[HSE06+D3(BJ)] Sb2SSeTe (C2/m), nanosheet, 2-layer: ionization potential = 5.2 eV